r2SCAN meta-GGA gives Ge substituting for Si (Ge(Si)) in ZrSi2 [Cmcm, #63] (Wyckoff 4c site of Si, shortest interatomic distance 2.39 Å (to Si)) a defect relaxation volume (216-site supercell) of 2.4 Å3, a shortest defect–Si distance of 2.46 Å and a Bader charge of the Ge defect atom of -0.94 e.
HSE06 on r2SCAN geometries gives an H atom (neighbours Ga at 1.65 Å (which has 4 O), Ga at 1.79 Å (4 O); nearest O at 2.47 and 2.49 Å) at an O vacancy holding one H (charge 0; as H on metal; the missing O was bonded to 3 Ga; nearest metals Ga at 1.7 Å, Ga at 1.7 Å, Ga at 2.0 Å, Ga at 3.3 Å and Zn at 3.4 Å) in gallium zinc oxide (amorphous, 2 Ga per 1 Zn) (remark: a learned potential made the glass; this form is never the stable one in HSE06) a s contribution to the local spin moment in the PAW sphere of 0.031 electrons.
scalar-relativistic Hartree-Fock gives a two-atom system of uncharged S and Cr in free space (lowest-energy state found, with respect to the isolated atoms) (remark: not checked against measurements) a pair potential V(r) at r = 0.5 Å of 811.2 eV, a pair potential V(r) at r = 0.6 Å of 480.4 eV, a pair potential V(r) at r = 0.7 Å of 296.3 eV, a pair potential V(r) at r = 0.8 Å of 179.1 eV, a pair potential V(r) at r = 0.9 Å of 109.5 eV and a pair potential V(r) at r = 1 Å of 69.05 eV.
HSE06-D3(BJ)//r2SCAN+rVV10 predicts that the reaction O-H* + SiMe2(NMe2)2 → O-SiMe2(NMe2)* + HNMe2 (SiMe2(NMe2)2 = bis(dimethylamino)dimethylsilane) on OH-covered Cu2O(100) (5.6 bridging OH per nm²), a model for native Cu oxide (1.43 nm² supercell) (remark: r2SCAN+rVV10 missed its lab check on barriers) has an energy barrier with respect to the adsorbed state of 0.99 eV and an E_TS relative to the separated reactants of -0.11 eV.